Computed values

With HSE06, we obtain for Sr2ZnMoO6 (I4/m) a minimum direct CB1–CB2 splitting near the CBM (HSE06, up to 5 eV) of 0.49 eV.